Task: estimate the PBEsol result for BiSrBaAt(11-20) surface in R3m (7.5 Å thin film).
Answer: ionization energy 3.33 eV

Task: estimate the r²SCAN+rVV10 result for FeCo2Ge2 in Pmma.
Answer: density of states within about 0.4 eV of the Fermi level 0.630 states/eV per atom, spin polarisation near the Fermi level -34.08 % and largest spin moment on one atom 2.755 μB

Task: estimate the TM result for a neutral Ni vacancy in Ti2RhNiSb2 in R3m (24-atom cell).
Answer: density of states within about 0.4 eV of the Fermi level 0.518 states/eV per atom

Q: What does r²SCAN give for As-site C (site 6 of 6) in InAl2As3 (indium aluminum arsenide) in P1 (1 out of 12)?
A: The substitution energy is 2.81 eV.

Q: What does N12 give for the (010) face of PbCd3S4 (lead cadmium sulfide) in Cm (10.5 Å thin film) (remark: doubtful: it includes the strain energy of another functional's geometry)?
A: The surface energy is 0.21 J/m2.

Q: What does HSE06 give for Sr3CuPtO6 in C2/c (remark: not the ground state; doubtful)?
A: The calculated widest gap near the Fermi level is 3.021 eV.

Q: What does PBEsol give for CsKNa2Te2 (cesium potassium sodium telluride) in P2_1/m?
A: The volume is 36.8 Å³/atom.

Q: What does LDA give for the (101) face of Co5Si (cobalt silicide) in P4/mmm (9.9 Å thin film)?
A: The work function is 4.57 eV.

Q: What does GFN1-xTB (tight binding) give for a neutral Se monovacancy in MoNbS2Se2 in P-6m2 (24-atom simulation cell) (remark: doubtful: it relaxed to a cell whose proportions differ from the given one's by over 8%)?
A: The density of states within about 0.4 eV of the Fermi level is 0.610 states/eV per atom.

Task: estimate the SevenNet-0 (machine-learned potential) result for a neutral In interstitial in CuIn4MnSe8 in R3m (28-atom cell, from the pure elements).
Answer: formation energy -0.14 eV

Task: estimate the BEEF-vdW result for MnPdNi3 in C2.
Answer: density of states within about 0.4 eV of the Fermi level 1.108 states/eV per atom, spin polarisation near the Fermi level -42.48 % and largest spin moment on one atom 3.494 μB

Task: estimate the sX-LDA result for the (11-20) face of Rb2LiAlF6 (rubidium lithium aluminum fluoride) in P-3m1 (5.9 Å thin film).
Answer: electron affinity 1.43 eV

Q: What does r²SCAN give for the (110) face of Ti4InGa intermetallic in C2/m (11.4 Å thin film)?
A: The mean distance to the nearest neighbour is 2.719 Å, the distance between the film's outermost nuclei is 10.26 Å and the shortest distance between two atoms is 2.609 Å.

Q: What does PBEsol give for Mo2Zn intermetallic in P-3m1 (remark: without LO-TO splitting)?
A: The highest zone-center phonon frequency is 229 cm-1.

Task: estimate the r²SCAN result for AlIn3N4 in Pm-3m.
Answer: shear modulus (Hill average) 122.8 GPa, Young's modulus (Hill average) 306.2 GPa, Poisson's ratio (Hill average) 0.246, longitudinal speed of sound in a polycrystal 6.956 km/s, transverse speed of sound in a polycrystal 4.035 km/s and elastic Debye temperature 586.2 K

Q: What does PBEsol give for Ni-site Ga in CrB-type nickel monoboride (1 out of 12)?
A: The substitution energy is 2.82 eV.